{"formula": "ordered Mg0.5Hg0.5S", "sg": "P-4m2, No. 115", "case": "conduction electrons", "xc": "r2SCAN+SOC", "S (900 K, doping 1e+18 cm⁻³) [μV K⁻¹]": -430, "S (900 K, doping 1e+19 cm⁻³) [μV K⁻¹]": -238, "S (900 K, doping 1e+20 cm⁻³) [μV K⁻¹]": -89}
{"formula": "Ba2Y2CuPtO8", "sg": "Pnma", "xc": "r2SCAN", "root mean square displacement (RMSD) of Ba along the crystallographic a axis at 298 K [angstrom]": 0.086, "r.m.s. amplitude of vibration of barium parallel to the b axis at 298 K [angstrom]": 0.078, "rms displacement of Ba along c at 298 K [angstrom]": 0.086, "root mean square displacement (RMSD) of Y along the crystallographic a axis at 298 K [angstrom]": 0.064, "r.m.s. amplitude of vibration of yttrium parallel to the b axis at 298 K [angstrom]": 0.060, "rms displacement of Y along c at 298 K [angstrom]": 0.063}
{"formula": "BaAu2GeSe4", "sg": "I222, No. 23", "xc": "r2SCAN+rVV10 and r2SCAN", "directionally averaged high-frequency permittivity": 7.39}
{"formula": "LiLa4AuO8", "sg": "Cmmm, No. 65", "case": "holes", "xc": "r2SCAN+SOC", "S (300 K, doping 1e+18 cm⁻³) [μV K⁻¹]": 708, "S (300 K, doping 1e+19 cm⁻³) [μV K⁻¹]": 510, "S (300 K, doping 1e+20 cm⁻³) [μV K⁻¹]": 312, "S (300 K, doping 1e+21 cm⁻³) [μV K⁻¹]": 120}
{"formula": "C5H6BiCl4N", "sg": "Cc, No. 9", "xc": "r2SCAN+rVV10", "remark": "without LO-TO splitting", "ω_max(Γ) [cm⁻¹]": 3372}
{"formula": "thiogallate-type CdAl2S4", "xc": "r2SCAN", "high-frequency dielectric constant ε∞": 4.65, "ε_ionic": 2.97, "index of refraction (n)": 2.16, "refractive index anisotropy (Δn)": 0.029, "normal-incidence reflectivity from ε∞": 0.134, "αel [Å³ per formula unit]": 20.9}
{"formula": "Ga2TiO5", "sg": "C2/c, No. 15", "xc": "r2SCAN", "Fröhlich α (electrons)": 3.61, "binding energy of the electron polaron [meV]": 268, "⟨ħω_LO⟩ [meV]": 71}
{"formula": "SrMg3(P2O7)2", "sg": "P21/c, No. 14", "xc": "r2SCAN", "constant-volume specific heat capacity at 298 K [J/(g K)]": 0.695}
{"formula": "Tl2PbHfS4", "sg": "C2/c", "xc": "r2SCAN+rVV10", "vibrational free energy at 50 K [meV per atom]": 24, "vibrational free energy at 100 K [meV per atom]": 16, "vibrational free energy at 200 K [meV per atom]": -11, "vibrational free energy at 298 K [meV per atom]": -50, "vibrational free energy at 600 K [meV per atom]": -212, "vibrational free energy at 1000 K [meV per atom]": -487}
{"formula": "Mg6RuO8", "sg": "Fm-3m, No. 225", "xc": "r2SCAN", "magnetic moment [μB per atom]": 0.00}
{"formula": "orthorhombic CsClO4", "case": "conduction electrons", "xc": "HSE06+SOC", "S (600 K, doping 1e+18 cm⁻³) [μV K⁻¹]": -500, "S (600 K, doping 1e+19 cm⁻³) [μV K⁻¹]": -304, "S (600 K, doping 1e+20 cm⁻³) [μV K⁻¹]": -129}
{"formula": "CrB-type NbB", "xc": "r2SCAN", "ħΩ_p [eV]": 4.9, "vF,rms [×10⁶ m/s]": 0.68, "ω_log [meV]": 35, "coupling-weighted RMS phonon energy [meV]": 43, "λ⟨ω²⟩ [meV²]": 480, "phonon energy at which the cumulative electron-phonon coupling λ(ω) reaches half its total [meV]": 30}
{"formula": "SrCaGaGeN", "sg": "P21/m, No. 11", "case": "conduction electrons", "xc": "r2SCAN+SOC", "remark": "The undoped crystal's own electrons and holes change the coefficient by 10 μV/K or more up to 10¹⁸ per cm³ at 300 K, up to 10²⁰ at 600 K and up to 10²⁰ at 900 K, and the second set's often at heavier doping and lower temperature too. Those values, of which some even have their sign reversed, hang on the gap, and on giving electrons and holes the same relaxation time. r2SCAN usually makes a gap too narrow. HSE06 gives these bands a gap of 0.49 eV", "S (900 K, doping 1e+18 cm⁻³) [μV K⁻¹]": 102, "S (900 K, doping 1e+19 cm⁻³) [μV K⁻¹]": 78, "S (900 K, doping 1e+20 cm⁻³) [μV K⁻¹]": -136, "S (900 K, doping 1e+21 cm⁻³) [μV K⁻¹]": -111}
{"formula": "LuAsSe", "sg": "Pnma, No. 62", "case": "conduction electrons", "xc": "r2SCAN+SOC", "remark": "The undoped crystal's own electrons and holes change the coefficient by 10 μV/K or more up to 10¹⁹ per cm³ at 300 K, up to 10²⁰ at 600 K and up to 10²⁰ at 900 K, and the second set's often at heavier doping and lower temperature too. Those values hang on the gap, and on giving electrons and holes the same relaxation time. r2SCAN usually makes a gap too narrow", "S (300 K, doping 1e+18 cm⁻³) [μV K⁻¹]": -60, "S (300 K, doping 1e+19 cm⁻³) [μV K⁻¹]": -185, "S (300 K, doping 1e+20 cm⁻³) [μV K⁻¹]": -131, "S (300 K, doping 1e+21 cm⁻³) [μV K⁻¹]": -25}
{"formula": "YB12", "sg": "Fm-3m, No. 225", "case": "for T = 300 K", "xc": "r2SCAN", "cubic anharmonic force as a percentage of the harmonic force at classical thermal displacements": 13, "4ph percentage of the scattering rate of heat-carrying modes": 2, "coherences' conductivity κC as a percentage of total lattice thermal conductivity": 3}
{"formula": "LiBC", "sg": "P63/mmc, No. 194", "case": "for T = 300 K", "xc": "r2SCAN", "median speed of heat-carrying phonons along the lowest-κ direction [km/s]": 5.1, "median lifetime of heat-carrying phonons along the direction of lowest thermal conductivity [ps]": 9.0}
{"formula": "Cd3BeTe4", "sg": "P-43m, No. 215", "case": "conduction electrons", "xc": "r2SCAN+SOC", "S (900 K, doping 1e+18 cm⁻³) [μV K⁻¹]": -387, "S (900 K, doping 1e+19 cm⁻³) [μV K⁻¹]": -203, "S (900 K, doping 1e+20 cm⁻³) [μV K⁻¹]": -100}
{"formula": "ZnAl2Se4", "sg": "I-4", "xc": "r2SCAN", "one-dimensional r.m.s. amplitude of vibration of zinc atoms at 0 K [angstrom]": 0.049, "one-dimensional r.m.s. amplitude of vibration of aluminum atoms at 0 K [angstrom]": 0.052, "one-dimensional r.m.s. amplitude of vibration of selenium atoms at 0 K [angstrom]": 0.043}
{"formula": "BaSrMn2O6", "sg": "P63/mmc", "xc": "r2SCAN+U and HSE06", "maximum polar-mode LO frequency ωLO [cm⁻¹]": 773}
{"formula": "V6Al2C", "sg": "Immm, No. 71", "xc": "r2SCAN", "formation energy from the elements [eV/atom]": -0.31}
{"formula": "NaCd4P3", "sg": "R-3m, No. 166", "xc": "HSE06+SOC", "Seebeck coefficient Sa of the undoped material at 600 K [μV K⁻¹]": -403, "Seebeck coefficient Sa of the undoped material at 900 K [μV K⁻¹]": -280, "c-axis Seebeck coefficient αc (undoped, T = 600 K) [μV K⁻¹]": -401, "c-axis Seebeck coefficient αc (undoped, T = 900 K) [μV K⁻¹]": -226}
{"formula": "Sr8P5F", "sg": "I-4, No. 82", "case": "holes", "xc": "r2SCAN+SOC", "S (900 K, doping 1e+18 cm⁻³) [μV K⁻¹]": 692, "S (900 K, doping 1e+19 cm⁻³) [μV K⁻¹]": 496, "S (900 K, doping 1e+20 cm⁻³) [μV K⁻¹]": 300, "S (900 K, doping 1e+21 cm⁻³) [μV K⁻¹]": 116}
{"formula": "Y3NiAlS7", "sg": "P63, No. 173", "xc": "r2SCAN and HSE06", "high-frequency dielectric constant ε∞": 6.32, "ε_ionic": 8.35, "index of refraction (n)": 2.51, "refractive index anisotropy (Δn)": 0.040, "normal-incidence reflectivity from ε∞": 0.186, "αel [Å³ per formula unit]": 37.3}
{"formula": "CrVO4-type InPO4", "sg": "Cmcm, No. 63", "case": "for T = 600 K", "xc": "r2SCAN", "frequency below which phonons contribute 50% of κL [cm⁻¹]": 65, "frequency below which phonons contribute 90% of κL [cm⁻¹]": 194}